Calculated properties

According to RPBE//rev-vdW-DF2, the fragmentation of adsorbed Ti(C2H4)I3 into TiI3 and C2H4 adspecies on Al-terminated Al3Ti(110) (remark: the program warned about an electronic state) has a reaction barrier measured from the adsorbed reactant of 0.33 eV.
At the LAK on r2SCAN geometries level, an O atom (bonded to 1 In and 2 Ga at 1.86 to 2.15 Å) in amorphous mixed oxide of indium, gallium and zinc in the atomic proportions 4:2:3 (undefected host, quenched structure no. 2) (remark: such values missed their lab check; a learned potential made the glass) shows a ¹⁷O quadrupolar coupling constant C_Q of 5.00 MHz.
According to transition-state theory on r2SCAN+rVV10, the reaction Hf(OiPr)4 → C12H27HfO4* + H* (by C-H scission; Hf(OiPr)4 = tetraisopropoxohafnium) at a full inhibitor layer of butanethiol (bound by BuSH → C4H9* + S* + ½ H2; 2.7 per nm²), less one molecule per cell, on bare W(110) surface (A = 1.48 nm², P = 10 Pa) (remark: not checked against measurements; a higher saddle may lie on the way; an unconfirmed saddle; the inhibitors move aside, over an unknown barrier; with estimated vibrations) has an Arrhenius activation energy of the reaction from the adsorbed state at 250 °C of 1.12 eV, a log10(A / s⁻¹) for the reaction from the adsorbed state at 250 °C of 12.4, a log k (base 10, k in s⁻¹) for the surface reaction from the adsorbed state at 250 °C of 1.6 and a log10 of the reactive uptake coefficient at 250 °C of -0.3.
According to transition-state theory on rev-vdW-DF2//r2SCAN+rVV10, the reaction O-H* + Hf(MeCp)2Me(OMe) → O-Hf(MeCp)2(OMe)* + CH4 (Hf(MeCp)2Me(OMe) = methoxo(methyl)bis(methylcyclopentadienyl)hafnium) at a full inhibitor layer of bis(dimethylamino)dimethylsilane (bound by SiMe2(NMe2)2 + H* → SiC4H12N* + C2H7N; 2.1 per nm²) on amorphous SiO2 surface bearing 4.1 OH groups per nm² (A = 1.45 nm², P = 10 Pa) (remark: not checked against measurements; one patch of a glass that a learned potential made; the slab has a lower form; with estimated vibrations) has a common logarithm of the net per-site reaction rate in s⁻¹ at 150 °C, competition from other reactions ignored of -10.5, a common logarithm of the net per-site reaction rate in s⁻¹ at 250 °C, competition from other reactions ignored of -8.9 and a common logarithm of the net per-site reaction rate in s⁻¹ at 350 °C, competition from other reactions ignored of -7.8.
According to r2SCAN ΔSCF on r2SCAN+rVV10 geometries, a surface O atom (bonded to Ti, and to Mo of the adsorbate; 1.1 Å above the adsorbate-free surface's top heavy atom) beside the adsorbed product of the step MoO2Cl* → MoO2* + Cl* (earlier: MoO2Cl2 dissociates at its bond to Cl) on clean anatase TiO2(101) (coverage = 0.86/nm2) (remark: its lab check passed, but had no case like this; the product may have lower forms) has a BE(O 1s) relative to E_vac of the surface prior to adsorption (single-line experimental calibration) of 535.85 eV, a binding energy offset of the oxygen 1s photoemission peak from the substrate's own peak of 0.27 eV, an O 1s CLS in the initial-state approximation, relative to the substrate peak of 0.08 eV and a core-hole screening contribution to the O 1s BE shift relative to the substrate signal of 0.19 eV.
At the RPBE//r2SCAN+rVV10 level, the reaction CH3* + H* → CH2* + H2(g) (elimination from an adsorbed fragment; the group's H leaves with the other site's H, and its C atom bonds to that site) at an atom of a step's edge and the lower terrace's nearest (Si-CH3 and C-H) on otherwise H-passivated 4H-SiC(000-1) surface with bilayer-high steps (surface cell area 2.62 nm²) (remark: not checked against measurements) shows an activation barrier of 4.43 eV and a barrier for the back reaction of the adsorbed products of 2.18 eV.
According to r2SCAN+rVV10, the band of the O-H stretch of OH bonded to two Al (the higher in wavenumber of 2 such; 3 modes per cell) at the reacting site after the step O-H* + O-HfCl3* → (O)2HfCl2* + HCl (earlier: HfCl4 binds at O-H and loses Cl as HCl) on hydroxylated α-Al2O3(0001), with 15.3 bridging OH per nm² (1.4 nm² cell) (remark: not checked against measurements; the product may have lower forms) has an IIR per cell (E ⊥ surface) of 44 km/mol.
At the r2SCAN+rVV10 level, tetrakis(dimethylamido)hafnium adsorbed on a full inhibitor layer of 3-hexyne (bound by hexyne → C6H9* + ½ H2; 3.4 per nm²) on bare Co(0001) (1.47 nm² cell) shows a d_min(Hf_molecule–H_inhibitor) of 3.43 Å, a precursor Hf height above the top non-hydrogen atom of the undisturbed layer of 3.2 Å and a net Bader charge of the adsorbed molecule of 0.01 e.
At the ωB97M-V//ωB97X-D3(BJ) level, the gas-phase reaction HfCpCl3 + SiH(OSiH3)3 → Hf(Si(OSiH3)3)Cl3 + CpH (second reactant: a molecular model of a hydride; surface modeled: silica) (remark: not checked against measurements; the new group bends back onto the metal, which a surface may not allow) shows a 298 K reaction enthalpy of 241.7 kJ/mol, a ΔrG(100 °C, 1 bar) of 240.9 kJ/mol, a ΔrG(200 °C, 1 bar) of 241.5 kJ/mol, a ΔrG(300 °C, 1 bar) of 242.2 kJ/mol and a ΔrG(400 °C, 1 bar) of 243.1 kJ/mol.
At the r²SCAN level, an H atom (neighbours Zn at 1.70 Å (which has 3 O), In at 1.98 Å (4 O); nearest O at 2.54 and 2.55 Å) at an O vacancy holding one H (charge +1; as H on metal; the missing O was bonded to 1 In and 4 Zn; nearest metals Zn at 1.8 Å, Zn at 2.2 Å, In at 2.2 Å, Zn at 2.6 Å and Zn at 2.7 Å) in amorphous ternary oxide containing indium and zinc in a mole ratio of 1 to 5 (remark: such values missed their lab check, which had only other elements; a learned potential made the glass) shows a ²H quadrupole coupling C_Q (eQV_zz/h) of 0.059 MHz and an asymmetry parameter of the nuclear quadrupole interaction of 0.12.
At the ωB97M(2)//PBE0-D3(BJ) level, the gas-phase reaction SnH2(CO) → SnH2 + CO (remark: not checked against measurements) shows a bond dissociation enthalpy at 298 K of 42.2 kJ/mol.
According to HSE06-D3(BJ)//r2SCAN+rVV10, the reaction Hf* + 4 F* + 3 HBr(g) → Hf vacancy + HfFBr3(g) + 3 HF(g) at a top Hf atom (originally bonded to 6 F) on amorphous form of HfF4 (surface unit cell of 1.39 nm²) (remark: r2SCAN+rVV10 missed its lab check on which materials etch; one site of one small amorphous model) has a ΔE_rxn per atom removed (overall reaction) of 3.04 eV.
According to HSE, a C-on-O substitution in monoclinic gallium(III) oxide (O site surrounded by 4 Ga atoms averaging 2.01 Å away, m_tot(q = -1) = 1 μB, m_tot(q = -2) = 0 μB, q = -1 not in its ground-state configuration) (remark: the host also self-traps holes; such values missed their lab check) has a PL FWHM (0 K, hole capture, initial charge -2) of 0.51 eV.
At the transition-state theory on optB88-vdW//r2SCAN+rVV10 level, (1,3-cyclohexadiene)(p-cymene)ruthenium adsorbed on a full inhibitor layer of (dimethylamino)trimethylsilane (bound by SiMe3(NMe2) → SiC5H14N* + ½ H2; 1.9 per nm²) on bare Ru(0001) surface (1.57 nm² surface unit cell) (remark: not checked against measurements; with estimated vibrations) shows a lg(k_des/s⁻¹), molecular desorption, T = 150 °C of 11.2 and a lg(k_des/s⁻¹), molecular desorption, T = 250 °C of 12.7.
According to B2GP-PLYP-D3(BJ)//ωB97X-D3(BJ), gaseous Cu(dmap)2 (name: bis(1-dimethylamino-2-propoxo)copper) (remark: not checked against measurements; the double hybrid and the other functionals disagree; an electronic state is unsure) has a vertical detachment energy of the rearranged negative ion of 3.64 eV.
At the PBEsol on rescaled r2SCAN geometries level, a free-standing (100) slab, 5.01 nm thick, of cubic copper (Fm-3m, cubic) (28-monolayer film, J ∥ [001], 300 K) (remark: not checked against measurements) shows a width-normalised ballistic conductance for a chemical potential shift of -0.2 eV of 68.1 G₀/nm, a width-normalised ballistic conductance for a chemical potential shift of -0.1 eV of 69.2 G₀/nm, a width-normalised ballistic conductance for a chemical potential shift of +0.1 eV of 71.5 G₀/nm and a width-normalised ballistic conductance for a chemical potential shift of +0.2 eV of 71.6 G₀/nm.